First-principles data

crystal & space group & theory & remark & energy relative to the composition-weighted average of Cs$_{4}$TlCl$_{5}$ and Cs$_{4}$TlI$_{5}$ in their I4 forms [meV atom⁻¹] \\
\hline
Cs$_{4}$TlICl$_{4}$ & I4/m & optB88-vdW & doubtful: it includes the strain energy of another functional's geometry & 9.045 \\